Simulation summary

With rev-vdW-DF2, we obtain for a layer of Ru adatoms on the Ru(0001) surface (1.02 nm² cell) (remark: not checked against measurements; lies above a mixture of thinner and denser layers in rev-vdW-DF2) an integral formation energy per adsorbate at 3.9 nm⁻², Ru(s) reference of 0.98 eV, an integral formation energy per adsorbate at 5.9 nm⁻², Ru(s) reference of 0.79 eV, an integral formation energy per adsorbate at 7.9 nm⁻², Ru(s) reference of 0.55 eV, an integral formation energy per adsorbate at 9.8 nm⁻², Ru(s) reference of 0.48 eV, an integral formation energy per adsorbate at 11.8 nm⁻², Ru(s) reference of 0.32 eV and an integral formation energy per adsorbate at 13.8 nm⁻², Ru(s) reference of 0.20 eV.
With rev-vdW-DF2, we obtain for a CH3C adlayer on the Si-terminated PtSi(011) surface (axes b < a < c) (1.58 nm² cell) (remark: not checked against measurements; the surface itself rearranges) a ΔE_f per adsorbate at 2.5 nm^-2 vs. CH4(g) and H2(g), mean of 2.38 eV, a ΔE_f per adsorbate at 3.8 nm^-2 vs. CH4(g) and H2(g), mean of 2.38 eV, a ΔE_f per adsorbate at 7.6 nm^-2 vs. CH4(g) and H2(g), mean of 2.50 eV and a ΔE_f per adsorbate at 8.9 nm^-2 vs. CH4(g) and H2(g), mean of 2.67 eV.
Calculations on NH adsorbed on Pt(111) (1.29 nm² cell) with r2SCAN+rVV10//rev-vdW-DF2 (remark: the surface itself rearranges; at best metastable in rev-vdW-DF2) yield a ΔE_f per adsorbate at 14.0 nm^-2 vs. NH3(g) and H2(g), mean of 1.72 eV.
With optB88-vdW//rev-vdW-DF2, we obtain for CH3C adsorbed on Ir(111) (1.03 nm² cell) a ΔE_f per adsorbate at 1.0 nm^-2 vs. CH4(g) and H2(g), mean of 0.71 eV, a ΔE_f per adsorbate at 2.9 nm^-2 vs. CH4(g) and H2(g), mean of 0.77 eV, a ΔE_f per adsorbate at 3.9 nm^-2 vs. CH4(g) and H2(g), mean of 0.81 eV, a ΔE_f per adsorbate at 4.8 nm^-2 vs. CH4(g) and H2(g), mean of 0.85 eV, a ΔE_f per adsorbate at 5.8 nm^-2 vs. CH4(g) and H2(g), mean of 0.89 eV and a ΔE_f per adsorbate at 6.8 nm^-2 vs. CH4(g) and H2(g), mean of 0.94 eV.
With rev-vdW-DF2, we obtain for a layer of adsorbed CH3C on Si/Ti-terminated C54-phase TiSi2(131) (lattice parameters a < b < c) (1.11 nm² cell) (remark: not checked against measurements) a ΔE_f per adsorbate at 0.9 nm^-2 vs. CH4(g) and H2(g), mean of 1.32 eV, a ΔE_f per adsorbate at 1.8 nm^-2 vs. CH4(g) and H2(g), mean of 1.27 eV, a ΔE_f per adsorbate at 2.7 nm^-2 vs. CH4(g) and H2(g), mean of 1.34 eV, a ΔE_f per adsorbate at 3.6 nm^-2 vs. CH4(g) and H2(g), mean of 1.38 eV, a ΔE_f per adsorbate at 5.4 nm^-2 vs. CH4(g) and H2(g), mean of 1.46 eV and a ΔE_f per adsorbate at 7.2 nm^-2 vs. CH4(g) and H2(g), mean of 1.58 eV.
With optB88-vdW//rev-vdW-DF2, we obtain for atomic fluorine on the Ru/Si-terminated (110) face of CsCl-structured RuSi (0.97 nm² cell) (remark: not checked against measurements; the surface itself rearranges; at best metastable in rev-vdW-DF2; lies above a mixture of thinner and denser layers in rev-vdW-DF2; may be far too high, as forms that rebuild the surface were set aside) a mean formation energy per adsorbate at 14.4 per nm², against F2(g) of -3.29 eV and a mean formation energy per adsorbate at 15.4 per nm², against F2(g) of -3.33 eV.
Calculations on SiF adsorbed on Mo(111) (1.2 nm² cell) with RPBE//rev-vdW-DF2 yield an average formation energy per adsorbate at a coverage of 0.8 nm⁻², relative to gas-phase HF, SiH4 and H2 of -2.49 eV, an average formation energy per adsorbate at a coverage of 2.5 nm⁻², relative to gas-phase HF, SiH4 and H2 of -2.40 eV, an average formation energy per adsorbate at a coverage of 5.8 nm⁻², relative to gas-phase HF, SiH4 and H2 of -2.37 eV, an average formation energy per adsorbate at a coverage of 8.3 nm⁻², relative to gas-phase HF, SiH4 and H2 of -2.24 eV, an average formation energy per adsorbate at a coverage of 10.0 nm⁻², relative to gas-phase HF, SiH4 and H2 of -2.08 eV and an average formation energy per adsorbate at a coverage of 11.6 nm⁻², relative to gas-phase HF, SiH4 and H2 of -1.91 eV.
With optB88-vdW//rev-vdW-DF2, we obtain for O adlayer on the Al-terminated Al3Ti(110) surface (1.4 nm² cell) (remark: not checked against measurements; the surface itself rearranges; lies above a mixture of thinner and denser layers in rev-vdW-DF2) a mean formation energy per adsorbate at 8.6 per nm², against O2(g) of -4.43 eV and a mean formation energy per adsorbate at 10.7 per nm², against O2(g) of -4.50 eV.
With rev-vdW-DF2, we obtain for OH adlayer on the Ni/Si-terminated NiSi(111) surface (1.16 nm² cell) (remark: not checked against measurements; the surface itself rearranges; may be far too high, as forms that rebuild the surface were set aside) a ΔE_f per adsorbate at 13.8 nm^-2 vs. H2O(g) and H2(g), mean of -0.90 eV and a ΔE_f per adsorbate at 14.7 nm^-2 vs. H2O(g) and H2(g), mean of -0.86 eV.
With rev-vdW-DF2, we obtain for Si-terminated tetragonal MoSi2(112) with an adlayer of Mo atoms (1.24 nm² cell) (remark: not checked against measurements; the surface itself rearranges; lies above a mixture of thinner and denser layers in rev-vdW-DF2; may be far too high, as forms that rebuild the surface were set aside) an integral formation energy per adsorbate at 14.5 nm⁻², Mo(s) reference of 0.64 eV.
With optB88-vdW//rev-vdW-DF2, we obtain for a NH adlayer on the Si-terminated IrSi(011) surface (axes b < a < c) (1.57 nm² cell) (remark: not checked against measurements) a ΔE_f per adsorbate at 0.6 nm^-2 vs. NH3(g) and H2(g), mean of 0.54 eV.
With rev-vdW-DF2, we obtain for an adlayer of CH3O on Co/Si-terminated CoSi(100) (1.17 nm² cell) (remark: not checked against measurements) an average formation energy per adsorbate at a coverage of 0.9 nm⁻², relative to gas-phase CH4, H2O and H2 of 0.12 eV, an average formation energy per adsorbate at a coverage of 2.6 nm⁻², relative to gas-phase CH4, H2O and H2 of 0.13 eV, an average formation energy per adsorbate at a coverage of 5.1 nm⁻², relative to gas-phase CH4, H2O and H2 of 0.19 eV and an average formation energy per adsorbate at a coverage of 6.0 nm⁻², relative to gas-phase CH4, H2O and H2 of 0.30 eV.